DFT results

1. reaction Rh(MeCp)(chd)(g) + 6 N2H4(g) → Rh(s) + 12 HCN(g) + 27/2 H2(g), chd: 1,3-cyclohexadiene: ωB97M-V with measured sublimation enthalpies (remark: this method missed its lab check) enthalpy of reaction at 298 K 9.60 eV
2. W, Co_{W}: r2SCAN meta-GGA (remark: the same calculation in PBEsol missed its lab check) defect relaxation volume -3.4 Å³, biaxial strain coefficient of the formation energy, (110) plane, tensile strain positive 81 meV/%, strain derivative of the defect formation energy under uniaxial tension along [100] 32 meV/%
3. perovskite SrTiO3 with 4 Ba for Sr in 8 formula units, one quasi-random cell, (001) film at -3% biaxial strain, space group P42mc: r2SCAN+rVV10 (remark: not checked against measurements; for one orientation of the dopants) strain energy E_strain relative to the zero-stress cell 81.7 meV per formula unit, ½(σ_11 + σ_22) in the film plane (positive when tensile) -7.8 GPa
4. otherwise hydrogen-terminated Si(110) surface, reaction SbH3(g) → SbH2* + H* (dissociative adsorption) at two bonded surface atoms (bare Si and bare Si), 1.25 nm² surface cell: r2SCAN+rVV10 (remark: this method missed its lab check on barriers) activation energy from the adsorbed state 0.12 eV, apparent activation energy (TS relative to the separated reactants) -0.42 eV, barrier for the reverse reaction 2.36 eV